First-principles data

[ωB97M-V//r2SCAN+rVV10] MeOH adsorbed on amorphous SiO2 with 4.1 F per nm², associative (non-dissociative) adsorption at 0.69 nm⁻² (remark: not checked against measurements; one small patch, and a learned potential made the glass; the surface is metastable, as it has a lower form): adsorption energy (negative if bound) = -0.50 eV